Calculated properties

WSn2S2Se4 (No. 156) by MS-B86bl -> density of states within about 0.2 eV of the Fermi level 0.227 states/eV per atom
CrVO4-type InPO4 (Cmcm) by r2SCAN+D3(BJ) (remark: doubtful: it relaxed to a cell whose proportions differ from the given one's by over 8%; without LO-TO splitting) -> highest zone-center phonon frequency 1107 cm-1